DFT results

ScZnPO [R3̄m] by hybrid DFT (HSE06) => calculated direct band gap 1.670 eV